Computed values

r2SCAN gives Cs2H6TeO6Cl2 (P21/c) a net moment of 0.00 μB/atom.

HSE06 gives KTa4O8F5 (C2221) a calculated least direct gap of 5.44 eV and a calculated band gap with spin-orbit coupling of 5.39 eV.

r2SCAN gives PdAgZn2 (Fm-3m) a net moment of 0.00 μB/atom.

Experiment gives Zn(NO3)2 (Pa-3) a formation enthalpy of -483.7 kJ/mol (298 K). r2SCAN+rVV10 gives Zn(NO3)2 (Pa-3) an energy of formation of -0.63 eV/atom.